First-principles data

Within DFT (r2SCAN), the (110) surface of Ba9Ge4O in I4/m (ending in Ba over Ge) is found to have an average surface stress (fxx + fyy)/2 (positive in tension) of 0.8 N/m.